Computed values

According to r2SCAN with spin–orbit coupling, BaMnO₈P₂ (C2/m) has an orbital moments (spins along [−0.37 0.07 1], Mn) of -0.016 μB and an orbital moments (spins along [2 −1 1], Mn) of -0.017 μB.

According to r2SCAN with spin–orbit coupling, CrMn2InN (P4/mmm) has an orbital moments (spins along c, Cr) of -0.014 μB, an orbital moments (spins along c, Mn) of 0.009 μB, an orbital moments (spins along a, Cr) of -0.019 μB and an orbital moments (spins along a, Mn) of 0.012 μB.

According to r2SCAN with spin–orbit coupling, CsTlMoCl6 (P312) has an orbital moments (spins along c, Tl) of 0.005 μB and an orbital moments (spins along [1 −1 0], Tl) of 0.003 μB.

According to r2SCAN with spin–orbit coupling, Co₃La₂Ru (Cm) has an orbital moments (spins along [0.33 0 1], Ru) of 0.029 μB and an orbital moments (spins along b, Ru) of 0.020 μB.

According to r2SCAN with spin–orbit coupling, Co₆La₁₂Mg (Im3̄) has an orbital moments (spins along b, La) of -0.012 μB.

At the r2SCAN with spin–orbit coupling level, AlLaMnNi₃ (P6̄m2) shows an orbital moments (spins along a, Al) of 0.002 μB.

According to r2SCAN with spin–orbit coupling, Fe₃GaN (R3̄m) has an orbital moments (spins along c, Ga) of -0.004 μB and an orbital moments (spins along a, Ga) of 0.001 μB.

At the r2SCAN with spin–orbit coupling level, InNi₂Pt₉ (P4/mmm) shows an orbital moments (spins along c, Ni) of 0.027 μB and an orbital moments (spins along a, Ni) of 0.025 μB.